Computed values

GaInSe₂, two-dimensional structure, two monolayers in the same orientation, selenium above gallium by PBE+D3 (remark: doubtful) => ionization energy 5.36 eV
S₂Sn, two-dimensional structure by hybrid DFT (HSE06) => ionization energy 7.35 eV
GaTe, two-dimensional structure, bilayer, parallel stacking, Te over Te by HSEsol => ionization energy 5.49 eV
CdCl₂, two-dimensional structure, two monolayers in the same orientation, chlorine above cadmium by hybrid DFT (HSE06) => ionization energy 8.94 eV
SeTe₂Y₂, two-dimensional structure, two monolayers in the same orientation, tellurium above yttrium by PBE+D3(BJ) => ionization energy 5.66 eV
SSeW, two-dimensional structure, two monolayers in the same orientation, selenium above tungsten by PBE+D3(BJ) (remark: doubtful) => ionization energy 5.69 eV
Sb2SeTe2, sheet, two layers, parallel, Te over Se by PBE+D3(BJ) (remark: doubtful) => ionization energy 5.28 eV
GaS, two-dimensional structure, two monolayers in the same orientation, sulfur above gallium by rev-vdW-DF2 => ionization energy 6.13 eV
S₂W, two-dimensional structure, bilayer, parallel stacking, S over S by optB88-vdW => ionization energy 5.77 eV
GaSe, two-dimensional structure by rVV10 => ionization energy 5.99 eV
AsCd₂I, two-dimensional structure, two stacked monolayers, same orientation, iodine over hollow sites by revPBE+D3(BJ)+SOC => ionization energy 3.98 eV
MoSe₂, two-dimensional structure, 180°-twisted bilayer with Se in the hollow position by HSE06@PBE => ionization energy 5.23 eV
PtSSe, sheet, two layers, parallel, Se over Pt by DFT (LDA) (remark: doubtful) => ionization energy 6.02 eV
MoSSe, two-dimensional structure, two monolayers in the same orientation, sulfur above selenium by DFT (r2SCAN) (remark: doubtful) => ionization energy 4.76 eV
GaInTe₂, two-dimensional structure, 2L, θ = 180°, Te atop In by HSE06@PBE (remark: doubtful) => ionization energy 5.29 eV
Bi2S3, sheet, two layers, turned 180°, S over Bi by r²SCAN+D3(BJ) => ionization energy 6.36 eV
MoSeTe, sheet by DFT (LDA) (remark: doubtful) => ionization energy 5.00 eV
InSe, two-dimensional structure, 180°-twisted bilayer, Se-on-Se stacking by PBE+D3(BJ) => ionization energy 5.73 eV
Bi₂MnTe₄, two-dimensional structure, two monolayers in the same orientation, tellurium above bismuth by DFT (LDA) => ionization energy 4.76 eV
Sb2Se2Te, sheet, two layers, turned 180°, Se over Te by DFT (LDA) (remark: doubtful) => ionization energy 4.75 eV
WSTe, sheet by r²SCAN+D3(BJ) (remark: doubtful) => ionization energy 4.42 eV
SeTeW, two-dimensional structure, two monolayers in the same orientation, selenium above tungsten by DFT (r2SCAN) (remark: doubtful) => ionization energy 4.12 eV
GaSSbSe₂, two-dimensional structure, bilayer, parallel stacking, Se over Se by DFT (LDA) (remark: doubtful) => ionization energy 5.31 eV
SnTe₂Zn, two-dimensional structure, 180°-twisted bilayer with Te in the hollow position by r²SCAN+D3(BJ) (remark: doubtful) => ionization energy 5.90 eV